Computed values

* Hf2WCr3 in R-3m, No. 166, neutral Cr vacancy defect, supercell size: 24 atoms: DFT-r2SCAN mean outward NN displacement Δr around the defect -0.029 Å, largest host-atom relaxation distance 0.123 Å
* Hf2FeIr2CoGa2 in P-4m2, No. 115, neutral Fe-on-Co antisite defect, supercell size: 32 atoms: DFT-r2SCAN (remark: doubtful) mean outward NN displacement Δr around the defect -0.011 Å, largest host-atom relaxation distance 0.015 Å